With GW (G0W0@LDA), we obtain for Al3PAs2 (#156) a calculated VBM–CBM gap of 1.86 eV. With DFT (PBE), we obtain for Fe2SeTe (P-3m1) an average volume per atom of 17.5 Å3/atom. Calculations on ReWSe4 (#187) with PBE+D3(BJ) yield a crystal density of 9.664 g/cc, an average nearest-neighbor distance ⟨dNN⟩ of 2.530 Å, a cell length a of 3.278 Å and a mean bond length between the Re site and its 6 nearest neighbours of 2.523 Å. With DFT (PBE), we obtain for ordered Ge0.5Si0.5C (#115) (remark: without LO-TO splitting) a highest phonon wavenumber at q = 0 (without LO–TO splitting) of 762 cm^-1. Calculations on rutile HfO2 (P42/mnm) with SCAN (remark: doubtful: it includes the strain energy of another functional's geometry) yield an energy relative to the C2/m phase of -35.47 meV per atom. With EAM (force field), we obtain for L10 PdPt (P4/mmm) a lowest ω_opt(Γ) (< 0 if imaginary) of 122.4 cm^-1. Calculations on ordered Hf0.25Zr0.75S2 (#121) (at 1 GPa) with PET-MAD-S 1.6 (machine-learned potential) yield an average volume per atom of 20.9 Å3/atom. Calculations on ScGeSbTe4 (#67) (+1.6% biaxial strain in the (001) plane) with DFT (r2SCAN) yield a calculated VBM–CBM gap of 0.00 eV.